HISS gives V_Ga near the interface of Si3N4 on the polar faces of Al0.25Ga0.75N (at 5.8 Å into Al0.25Ga0.75N off interface 1, the Al0.25Ga0.75N (0001) metal-polar face bordering Si3N4, with bonds to 4 N) (remark: one site in one model; the same calculation in HSE06 missed its lab check) a transition level above valence band of Al0.25Ga0.75N (0/-1) of 1.88 eV, a transition level above valence band of Al0.25Ga0.75N (-1/-2) of 2.47 eV and a transition level above valence band of Al0.25Ga0.75N (-2/-3) of 2.96 eV.
TASK gives N substituting for O near the SiO2/Al0.25Ga0.75N interfaces on both polar faces (a-SiO2/Al0.25Ga0.75N(000-1) N-face, interface 2, 1.2 Å into the a-SiO2, site bonded to 2 Si) (remark: one site in one model; one charge is only metastable; includes a wider rearrangement of the stack; not converged with the cell's size; the same calculation in HSE06 missed its lab check) a transition level above valence band of Al0.25Ga0.75N (+3/+2) of -0.89 eV.
HISS predicts that Al2O3/Al0.25Ga0.75N(0001) with N_O near the interface (depth 1.0 Å in the amorphous Al2O3 from interface 1 (Ga-polar (0001) Al0.25Ga0.75N/a-Al2O3), site with 2 Al and 1 Ga neighbours) (remark: one site in one model; the glass itself may hold the carrier; the defect moves or rebonds away from this site; includes a wider rearrangement of the stack; not converged with the cell's size; the same calculation in HSE06 missed its lab check) has a transition level above valence band of Al0.25Ga0.75N (+5/+4) of 0.17 eV.